DFT results

r²SCAN predicts that an In atom (bonded to 5 O; to 6 O without the defect; 2.45 Å from the defect) at an O vacancy (charge 0; the missing O was bonded to 2 In and 1 Zn; nearest metals Zn at 1.6 Å, In at 1.9 Å, In at 2.5 Å, Ga at 3.0 Å and Ga at 3.5 Å) in InGaZnO<sub>4</sub> in a low-density amorphous state at 4.75 g/cm³ (remark: not checked against measurements; a learned potential made the glass; with the core hole its sign may differ) has an initial-state contribution to the In 1s binding energy shift from the average over In atoms in the defect-free film of 0.09 eV and an initial-state In 1s core-level shift (CLS) from the same atom's binding energy in the pristine structure of 0.36 eV.